Calculated properties

the study of a defect in DD-RSH-CAM (with r²SCAN+rVV10's lattice and size correction) gives the F vacancy (V(F)) in (N2Se2S)(CF3SO3) (P21/c, No. 14) a separation of the deepest V_F level from EV or EC, whichever is closer (DD-RSH-CAM) of 0.49 eV and a DD-RSH-CAM donor ionization energy of 2.67 eV. r²SCAN+rVV10 predicts that Y2MgCd3As2Se4 (Pm, No. 6) has a D_calc of 5.13 g/cm3, a ΔE vs. competing phases of 53 meV atom⁻¹ and a cohesive energy per atom of 3.79 eV per atom. DFT-r2SCAN gives the (111) surface of MgFe2Ir4Be (I41/amd) an E_vac − EF of 4.54 eV. DFT-r2SCAN predicts that the (0001) surface plane of Zn8Sc6Ti6N9 (P-3, No. 147) has a surface energy per unit area of 0.83 J/m2. DFT-r2SCAN gives Tm3TaPt12 (P4/mmm, No. 123) a D_calc of 19.15 g/cm3, a ΔE vs. competing phases of -15 meV atom⁻¹ and a Fermi-level density of states of 0.44 per eV per atom. r²SCAN+rVV10 predicts that CsInS2 (I4/mcm, No. 140) has a B0 of 27 GPa. r²SCAN+rVV10 gives the neutral O vacancy (V(O)) in KBaPdTaO6 (F-43m, No. 216) a ΔM_tot per vacancy of 0.00 μB. DFT-r2SCAN predicts that NbTlB (Cmcm, No. 63) has a net magnetic moment μ of 0.00 μ_B/atom.